Computed values

* Bi2NiO6 (bismuth nickel oxide) (P4_2/mnm), temperature: 300: HSE (remark: without scattering by spins) largest principal value of the lattice thermal conductivity tensor at 300 K (HSE06, phonon BTE) 13.37 W/(m K), HSE06-BTE average κ_lat at 300 K with no isotope scattering 12.50 W/(m K), lattice contribution to the a-axis thermal conductivity at 300 K (HSE06 + BTE) 11.99 W/(m K), HSE06 phonon thermal conductivity in the b direction at 300 K from Boltzmann transport theory 11.99 W/(m K), lattice part of the thermal conductivity parallel to c at 300 K (Boltzmann transport theory, HSE06 hybrid DFT) 13.37 W/(m K)
* Zn2NiSeO6 (R3), temperature: 300, grain: 20: HSE (remark: without scattering by spins) largest principal value of the lattice thermal conductivity tensor at 300 K (HSE06, phonon BTE) 5.61 W/(m K), HSE06-BTE average κ_lat at 300 K with no isotope scattering 4.97 W/(m K), lattice contribution to the a-axis thermal conductivity at 300 K (HSE06 + BTE) 5.61 W/(m K), HSE06 phonon thermal conductivity in the b direction at 300 K from Boltzmann transport theory 5.61 W/(m K), lattice part of the thermal conductivity parallel to c at 300 K (Boltzmann transport theory, HSE06 hybrid DFT) 3.54 W/(m K)
* MgGaTi(PO4)3 (R3c), temperature: 300: HSE largest principal value of the lattice thermal conductivity tensor at 300 K (HSE06, phonon BTE) 3.82 W/(m K), HSE06-BTE average κ_lat at 300 K with no isotope scattering 3.66 W/(m K), relative contribution of four-phonon processes to the scattering of heat-carrying modes at 300 K, from the Boltzmann transport equation with HSE06 10.8 %, phonon mean-free-path at a normalised accumulated thermal conductivity of 0.5 at 300 K (Peierls–Boltzmann equation, HSE06) 39.4 nm, lattice contribution to the a-axis thermal conductivity at 300 K (HSE06 + BTE) 3.82 W/(m K), HSE06 phonon thermal conductivity in the b direction at 300 K from Boltzmann transport theory 3.82 W/(m K)
* Be2GeSiN4 (I-4): HSE largest principal value of the lattice thermal conductivity tensor at 300 K (HSE06, phonon BTE) 112.39 W/(m K)
* ZnTiNb2O8 (zinc titanium niobium oxide) (C2/c), temperature: 300, grain: 20: HSE largest principal value of the lattice thermal conductivity tensor at 300 K (HSE06, phonon BTE) 4.63 W/(m K), HSE06-BTE average κ_lat at 300 K with no isotope scattering 3.76 W/(m K), relative contribution of four-phonon processes to the scattering of heat-carrying modes at 300 K, from the Boltzmann transport equation with HSE06 10.3 %, phonon mean-free-path at a normalised accumulated thermal conductivity of 0.5 at 300 K (Peierls–Boltzmann equation, HSE06) 23.0 nm, lattice contribution to the a-axis thermal conductivity at 300 K (HSE06 + BTE) 3.99 W/(m K), HSE06 phonon thermal conductivity in the b direction at 300 K from Boltzmann transport theory 2.62 W/(m K)
* Ga4GeSb2Te (I-42m): HSE largest principal value of the lattice thermal conductivity tensor at 300 K (HSE06, phonon BTE) 13.47 W/(m K)
* inverse spinel Zn2SnO4 (Imma): HSE largest principal value of the lattice thermal conductivity tensor at 300 K (HSE06, phonon BTE) 14.43 W/(m K), κL enhancement of the isotopically pure crystal over natural abundance at 300 K in HSE06 1.73 %
* stannite CuZn2InS4 (I-42m): HSE largest principal value of the lattice thermal conductivity tensor at 300 K (HSE06, phonon BTE) 13.64 W/(m K), κL enhancement of the isotopically pure crystal over natural abundance at 300 K in HSE06 1.2 %
* α-SrSiO3: HSE largest principal value of the lattice thermal conductivity tensor at 300 K (HSE06, phonon BTE) 2.90 W/(m K)
* AgZn3GaS5 (silver zinc gallium sulfide) (P1): HSE largest principal value of the lattice thermal conductivity tensor at 300 K (HSE06, phonon BTE) 6.00 W/(m K)
* In2(CN2)3 (R-3c): HSE largest principal value of the lattice thermal conductivity tensor at 300 K (HSE06, phonon BTE) 6.81 W/(m K)
* Cd2ZnSe2S (Cmc21): HSE largest principal value of the lattice thermal conductivity tensor at 300 K (HSE06, phonon BTE) 6.43 W/(m K)
* CaZn(AsO4)(OH) (P212121): HSE largest principal value of the lattice thermal conductivity tensor at 300 K (HSE06, phonon BTE) 1.49 W/(m K)
* SrGa2Te4 (strontium gallium telluride) (Cccm): HSE largest principal value of the lattice thermal conductivity tensor at 300 K (HSE06, phonon BTE) 2.12 W/(m K)
* AgAlTe2 (silver aluminum telluride) (P-4m2), temperature: 300: HSE largest principal value of the lattice thermal conductivity tensor at 300 K (HSE06, phonon BTE) 3.42 W/(m K), HSE06-BTE average κ_lat at 300 K with no isotope scattering 3.10 W/(m K), relative contribution of four-phonon processes to the scattering of heat-carrying modes at 300 K, from the Boltzmann transport equation with HSE06 23.4 %, phonon mean-free-path at a normalised accumulated thermal conductivity of 0.5 at 300 K (Peierls–Boltzmann equation, HSE06) 32.8 nm, lattice contribution to the a-axis thermal conductivity at 300 K (HSE06 + BTE) 3.42 W/(m K), HSE06 phonon thermal conductivity in the b direction at 300 K from Boltzmann transport theory 3.42 W/(m K)
* TbMoO4F (P2_1/c), temperature: 300: HSE largest principal value of the lattice thermal conductivity tensor at 300 K (HSE06, phonon BTE) 2.68 W/(m K), HSE06-BTE average κ_lat at 300 K with no isotope scattering 2.39 W/(m K), relative contribution of four-phonon processes to the scattering of heat-carrying modes at 300 K, from the Boltzmann transport equation with HSE06 15.8 %, phonon mean-free-path at a normalised accumulated thermal conductivity of 0.5 at 300 K (Peierls–Boltzmann equation, HSE06) 24.3 nm, lattice contribution to the a-axis thermal conductivity at 300 K (HSE06 + BTE) 2.48 W/(m K), HSE06 phonon thermal conductivity in the b direction at 300 K from Boltzmann transport theory 2.17 W/(m K)